Calculated properties

We ran GFN1-xTB (tight binding) on a neutral missing carbon atom (v(C)) (site 4 of 5) in MoSi4C5 (space group #156) (40-atom host supercell) (remark: doubtful: the average over energy may be far from the value at the Fermi level itself, and can even change the other way) and found that its electronic density of states near the Fermi level (within about 0.4 eV) is 0.266 states/eV per atom.

When tungsten substituting for chromium (W(Cr)) in C15 NbCr2 (space group #227) (sublattice concentration 1/16) is calculated with r2SCAN+rVV10 (remark: doubtful), the electronic density of states near the Fermi level (within about 0.4 eV) is 0.916 states/eV per atom.

We ran rev-vdW-DF2 on iodine substituting for tellurium (I(Te)) in a sheet of hafnium silicon telluride (in-plane biaxial strain ε = +0.5%, substitution fraction 1/8) (remark: doubtful) and found that its electronic density of states near the Fermi level (within about 0.4 eV) is 0.278 states/eV per atom.

When Zr substituting for Ti (site 7 of 7) in HfTi7Si8 (space group Pm) (1 in 14) is calculated with PBE, the electronic density of states near the Fermi level (within about 0.4 eV) is 0.410 states/eV per atom.

We ran LDA on aluminum substituting for tin (Al(Sn)) in a sheet of NbSnS4 (25% Al substitution) (remark: doubtful) and found that its electronic density of states near the Fermi level (within about 0.4 eV) is 0.291 states/eV per atom.

When TaNb3N4 (space group #5) is calculated with PBEsol, the electronic density of states near the Fermi level (within about 0.4 eV) is 0.109 states/eV per atom.

We ran LAK on ZrTa2C3 (space group #71) and found that its electronic density of states near the Fermi level (within about 0.4 eV) is 0.261 states/eV per atom.

When WTiO4 (space group Imm2) is calculated with optB88-vdW, the electronic density of states near the Fermi level (within about 0.4 eV) is 0.291 states/eV per atom.